Compound; Space group; Theory; B0 [GPa]
titanium nickel phosphide Ti2NiP; P21/m; MACE-MPA-0 (machine-learned potential); 155